Calculated properties

NiSr2Ge3 (space group No. 191) was studied in r²SCAN, where its bulk modulus B0 equals 60 GPa.

Within r2SCAN+rVV10, Hg4MgTe5 (space group No. 156) is found to have a bulk modulus B0 of 42 GPa.

Ni4Ta5P4 (space group No. 87) was studied in r²SCAN, where its bulk modulus B0 equals 242 GPa.

AlZnPSe (space group No. 31) was studied in r2SCAN+rVV10, where its bulk modulus B0 equals 78 GPa.

Pt5Ni2Si (space group No. 55) was studied in r²SCAN, where its bulk modulus B0 equals 224 GPa.

NaNbO3 (space group R3c) was studied in r²SCAN, where its bulk modulus B0 equals 119 GPa. When NaNbO3 (Pbcm) is measured, the bulk modulus is 157.5 GPa (298 K).

HgAg4Ge2S7 (space group No. 9) was studied in r²SCAN, where its bulk modulus B0 equals 51 GPa.

Ni6AlGe (space group P4/mmm) was studied in r²SCAN, where its bulk modulus B0 equals 209 GPa.

Bi3YO6 (space group No. 206) was studied in r²SCAN, where its bulk modulus B0 equals 129 GPa.

Within r2SCAN+rVV10, Sn3Ag2Sr3 (space group No. 63) is found to have a bulk modulus B0 of 46 GPa.

Within r²SCAN, In2Au2Ba (space group No. 62) is found to have a bulk modulus B0 of 59 GPa.

Hf4ZnIn10Al (space group P4mm) was studied in r2SCAN+rVV10, where its bulk modulus B0 equals 94 GPa.

Sr2SnSe4 (space group Ama2) was studied in r2SCAN+rVV10, where its bulk modulus B0 equals 32 GPa.

Within r²SCAN, MgZr2 (space group R-3m) is found to have a bulk modulus B0 of 72 GPa.

Within r²SCAN, Ir7Fe5 (space group No. 65) is found to have a bulk modulus B0 of 263 GPa.

PrAg2Zn3 (space group P6/mmm) was studied in r²SCAN, where its bulk modulus B0 equals 89 GPa.